DFT results

formula & symmetry & case & functional & result \\
\hline
SrAuSi$_{2}$ & Cmcm, no. 63 & with the lattice vectors of SrPdSi$_{2}$ & r²SCAN & electronic density of states near the Fermi level (within about 0.2 eV) 0.323 states/eV per atom \\
TiCo$_{2}$Al & Fm$\bar{3}$m, no. 225 & with the lattice vectors of TiPt$_{2}$Al & LDA & electronic density of states near the Fermi level (within about 0.2 eV) 0.525 states/eV per atom; mean Fermi speed 2.911 10⁵ m/s; spin polarization around the Fermi energy 69.71 %; maximum local spin moment 0.657 Bohr magnetons \\